{"formula": "bare Cu(111)", "case": "surface Cu atom (bonded to 9 Cu, and to Al of the adsorbate; level with the adsorbate-free surface's top heavy atom; one of 2 alike) beside intact adsorbed AlMe2Cl, coverage 1.14 per nm²", "xc": "PBEsol ΔSCF on r²SCAN+rVV10 geometries", "remark": "its lab check passed, but had no case like this", "Cu 2p3/2 core-level binding energy (CLBE, Fermi-level reference, aligned to one measured peak) [eV]": 932.74, "binding energy offset of the copper 2p3/2 photoemission peak from the substrate's own peak [eV]": -0.07}